Simulation summary

Crystal; Symmetry; Case; Theory; DOS near E_F (about ±0.4 eV) [states/eV per atom]
monoclinic Au7Pd3; C2/m; Pt_Au (site 3 of 4), 14.3% Pt doping; LDA; 0.631